First-principles data

Crystal  Space group  Case  Theory  Remark  Largest displacement of a host atom [angstrom]
YLuB4C4  P4/m  neutral C interstitial, 40-atom cell  DFT-r2SCAN  -  0.758
GeSi5N8  I-4  neutral H interstitial, 28-atom cell  DFT-PBE  -  0.276
silver subfluoride (Ag$_2$F)  -  neutral native F interstitial (F$_\text{i}$), 27-atom cell  DFT-PBE  -  0.259
Al1 As1 Ga2 P2  No. 156  neutral native Al interstitial (Al$_\text{i}$), 24-atom cell  DFT-r2SCAN  -  0.209
Ag1 Al1  No. 156  neutral H at an interstitial site (H$_\text{i}$), 32-atom cell  DFT-PBEsol  -  0.044
B6 Pt1 Rh5  No. 155  neutral native B interstitial (B$_\text{i}$), 24-atom cell  DFT-PBEsol  -  0.190
C15 ZrZn$_2$  -  neutral B at an interstitial site (B$_\text{i}$), 24-atom cell  DFT-r2SCAN  -  0.571
rock-salt AgBr  Fm-3m  neutral Ag interstitial, 32-atom cell  DFT-r2SCAN  -  0.280
NbW2CN2  C2  neutral N interstitial, 24-atom cell  DFT-PBEsol  -  0.585
ordered In$_{0.5}$Al$_{0.5}$N  No. 122  neutral N vacancy (VN), 32-atom cell  DFT (LDA)  -  0.188
Hf1 Se1 Te1  No. 156  neutral O at an interstitial site (O$_\text{i}$), 27-atom cell  PBE+D3(BJ)  -  1.021
Ga2 N1 P1  No. 156  neutral O at an interstitial site (O$_\text{i}$), under -4.5% of biaxial strain in the (0001) plane, 36-atom cell  DFT-PBE  -  0.567
GeSi2C2Sn  P3m1  neutral O interstitial, 24-atom cell  DFT-PBE  -  0.458
YSc2N3  P-3m1  neutral H interstitial, 24-atom cell  DFT-PBEsol  -  0.100
Bi2 O8 Ti1 W1  No. 5  neutral O vacancy (VO) (site 3 of 4), 24-atom cell  DFT-PBE  -  0.604
α-cristobalite SiO$_2$  No. 92  neutral O vacancy (VO), 24-atom cell  DFT-PBE  doubtful  0.923